When cubic BaCaTi2O6 (Fm-3m) is calculated with BLYP, the hole effective mass mh* harmonically averaged over directions is 1.138 m_0.
We ran PBE+D3 on monoclinic InAlN2 (Cm) (+1.6% equibiaxial strain in (001)) and found that its hole effective mass mh* harmonically averaged over directions is 0.469 m_0.
We ran DFT-PBE on a two-dimensional structure of MnLa2Se2Te2 and found that its hole effective mass mh* harmonically averaged over directions is 0.476 m_0 and its highest spin magnetic moment among all atomic sites is 4.449 μ_B.
We ran DFT-r2SCAN on cubic Ba2ZrPbO6 (Fm-3m) (remark: doubtful) and found that its hole effective mass mh* harmonically averaged over directions is 1.305 m_0.
When Mg2HfSnO6 (P4/mmm) is calculated with DFT-PBE, the hole effective mass mh* harmonically averaged over directions is 1.662 m_0.
When monoclinic MgCd3S4 (Pm) (at the lattice parameters of MgZn3S4) is calculated with DFT-r2SCAN, the hole effective mass mh* harmonically averaged over directions is 0.519 m_0.
We ran SCAN on monoclinic Cd3HgZn2S6 (Cm) and found that its hole effective mass mh* harmonically averaged over directions is 0.380 m_0.
When KCaZrNbO6 (F-43m) is calculated with RPBE (remark: doubtful), the hole effective mass mh* harmonically averaged over directions is 1.435 m_0.
We ran DFT-PBE on TlGaSeTe (Fmmm) (remark: doubtful: the gap is so narrow that the bands may be inverted) and found that its hole effective mass mh* harmonically averaged over directions is 0.370 m_0.
When monoclinic La2TaNbO8 (C2) is calculated with DFT-PBEsol (remark: doubtful), the hole effective mass mh* harmonically averaged over directions is 2.111 m_0.
When orthorhombic Ba3ZrTi2O9 (Pmm2) (at a pressure of 4 GPa) is calculated with DFT-r2SCAN (remark: doubtful), the hole effective mass mh* harmonically averaged over directions is 1.312 m_0.
When CaLa2ZrO6 (P21/c) is calculated with DFT-PBEsol (remark: doubtful), the hole effective mass mh* harmonically averaged over directions is 2.235 m_0.